Computed values

Formula; Symmetry; Theory; Result
SrCu4Ga6; No. 187; DFT (r2SCAN); g(E_F) 0.28 per eV per atom
Zn(IO3)(OH); No. 9; r²SCAN+rVV10; cell volume per atom 13.8 Å³/atom